Calculations on WI3 (tungsten iodide) (#193) with r2SCAN+U yield a volume per atom of 41.0 Å^3/atom.
Calculations on TmAgTe2 (thulium silver telluride) (#160) with HSE06 (remark: 4f levels left out) yield a calculated direct band gap of 2.50 eV.
Calculations on tetragonal TlInSe2 (I4/mcm) with r2SCAN+rVV10 yield an ε(0) of 29.0.
Calculations on FeClF (#4) with r2SCAN+U yield a volume per atom of 16.3 Å^3/atom.
Calculations on BaGa2GeSe6 (P1) with an optimally tuned hybrid (PBE-based) yield a tuned fraction of short-range exact exchange of 32.4 % and a spatial spread of the Wannier orbital on which the hybrid functional is tuned of 2.70 Å².
With r2SCAN, we obtain for BiMnS2Cl (#62) a mass density of 5.34 g/cc, an E_compound − E_competing phases of -19 meV atom⁻¹ and a cohesion energy of 3.49 eV per atom.
Calculations on TiVGaN (titanium vanadium gallium nitride) (#164) with r2SCAN yield an incompressibility of 182 GPa.
With r2SCAN, we obtain for RaAgO2 (P4/mmm) a mass density of 8.51 g/cc, an E_compound − E_competing phases of -8 meV atom⁻¹, a cohesion energy of 4.01 eV per atom and a density of states at the Fermi energy of 0.15 per eV per atom.
Calculations on MgSO4 (#152) with DD-r2SCANH yield a calculated E_gap of 10.68 eV.
Calculations on clinopyroxene MgFeSi2O6 (#15) with r2SCAN+U yield a heat of formation of -2.82 eV per atom. As measured, MgFeSi2O6 (hypersthene, Pbca) has a formation enthalpy of -658.6 kcal/mol.
Calculations on Eu3Ge5 (europium germanide) (#63) with PBE yield a heat of formation of -0.64 eV per atom.
With PBEsol, we obtain for CsGaO2 (cesium gallium oxide) (#19) a net spin moment of 0.00 μB per atom.